formula  case  theory  remark  result
H-precovered Si(001)-(2×1), reaction site excepted, with one C atom in the subsurface directly under the site  reaction SiH2Cl2(g) → SiH2Cl* + Cl* (dissociative adsorption) at the two atoms of one dimer (bare Si and bare Si), 2.36 nm² cell  transition-state theory on rev-vdW-DF2//r²SCAN+rVV10  r2SCAN+rVV10 missed its lab check on barriers  log rate (base 10, s⁻¹ per free site) with the gas at 1 Torr as the initial state, at 400 °C 3.3; log rate (base 10, s⁻¹ per free site) with the gas at 1 Torr as the initial state, at 600 °C 2.8; log rate (base 10, s⁻¹ per free site) with the gas at 1 Torr as the initial state, at 800 °C 2.6; log rate (base 10, s⁻¹ per free site) with the gas at 1 Torr as the initial state, at 1000 °C 2.5; log10 of the rate constant in s⁻¹ from the adsorbed state at 400 °C 11.4; log10 of the rate constant in s⁻¹ from the adsorbed state at 600 °C 11.5
GaN(0001), with NH2 on three in four of the top Ga atoms and NH3 on the rest, after replacing 5.7 NH2 per nm² by F  reaction NH2(surface) + HF(g) → F(surface) + NH3(g), 1.05 nm² cell  r²SCAN+rVV10  not checked against measurements; the polar slab has an unscreened field  mean energy change of the reaction on going from zero to this coverage -1.02 eV; interval-averaged reaction energy (coverage from 2.9/nm² to the current coverage) -0.89 eV
HCl attack on Ge(GeH3)3–OH (molecular model of germanium) in water with cleavage of the Ge–O bond  3 further explicit waters, etchant at 1 mol/L, its parts already together, direct path with no adduct  PBE0-D3(BJ)/SMD//B3LYP-D4  this method missed its lab check; the change with temperature is unreliable  log10 k (Eyring, per bond, k in s⁻¹, 80 °C, 1 M preassociated etchant) 7.1
SiH3F* → SiH2F* + H* on Mo(110)  -  harmonic transition-state theory on RPBE//rev-vdW-DF2  it probably has a faster way to split  log10 of the rate constant of the forward reaction in s⁻¹ at 200 °C 12.8; log10 of the rate constant of the forward reaction in s⁻¹ at 300 °C 12.8; log10 of the rate constant of the forward reaction in s⁻¹ at 400 °C 12.8; base-10 logarithm of the per-site reverse rate constant in s⁻¹ at 300 °C and unit coverages 8.6; log10 of the reactive sticking coefficient at 300 °C 0.0
dissociative attachment of an electron to an isolated La(NH2) molecule yielding NH2⁻ and atomic La  -  CCSD(T)//ωB97X-D3(BJ)  not checked against measurements; spin-contaminated; an atom's spin-orbit lowering may be too small  0 K thermochemical limit for the reaction 3.36 eV
Zn_Rh in RhSi(011) (structure type MnP, Si termination, depth 3.3 Å)  axes b < a < c  rev-vdW-DF2  this method missed its lab check on pure metals  substitution energy E_sub (Zn on the Rh site, elemental solid reference states) 1.82 eV
gas-phase dissociative ionization e⁻ + SnCl2(py) → SnCl2 + pyridine⁺ + 2 e⁻  py: pyridine  r²SCAN-D4//ωB97X-D3(BJ)  not checked against measurements  0 K thermochemical limit for the reaction 9.85 eV
reaction 7/3 Al3Sc(s) + Al(C2H5)3(g) → 2 Al4C3(s) + 7/3 ScH2(s) + 31/6 H2(g)  -  rev-vdW-DF2  this method missed its lab check, putting depositions too far uphill  electronic energy change of the reaction, ΔE -1.56 eV; reaction free energy ΔG(T = 200 °C, p_i = 1 bar for each gas) -4.49 eV; reaction free energy ΔG(T = 300 °C, p_i = 1 bar for each gas) -4.79 eV; reaction free energy ΔG(T = 400 °C, p_i = 1 bar for each gas) -5.09 eV